Calculated properties

ZrNb2Al4 in I4/mmm / BEEF-vdW / DOS within ~0.4 eV of EF: 0.456 states/eV per atom
AgZnIn in P3m1, No. 156, Sn_{In}, 1/9 substitution / PBEsol / DOS within ~0.4 eV of EF: 0.327 states/eV per atom
Ag8Al3 in C2/m, No. 12, neutral V_{Ag} (site 2 of 4), supercell of 33 atoms / r²SCAN+SOC / DOS within ~0.4 eV of EF: 0.267 states/eV per atom
NbGe2 in P6422, neutral Ge vacancy, 27-atom cell / HSE06 / DOS within ~0.4 eV of EF: 0.301 states/eV per atom
W5MoIr5Cu in Pm, No. 6, neutral V_{W} (site 1 of 5), supercell of 24 atoms / SOGGA / DOS within ~0.4 eV of EF: 0.741 states/eV per atom
HfTi5C2N4 in Pmm2, Mn substituting for Ti (site 5 of 5), 1 in 20 / HSE06 / DOS within ~0.4 eV of EF: 0.252 states/eV per atom / spin polarization near the Fermi level: -5.10 % / total spin moment ms of the cell: 4.111 Bohr magnetons / maximum site-projected spin moment: 4.179 Bohr magnetons
BaCaCoN2 in C2/m / WC / DOS within ~0.4 eV of EF: 0.594 states/eV per atom / spin polarization near the Fermi level: -42.60 % / maximum site-projected spin moment: 0.852 Bohr magnetons
Ca2BiAs in P4/mmm, No. 123 / optB88-vdW / DOS within ~0.4 eV of EF: 0.449 states/eV per atom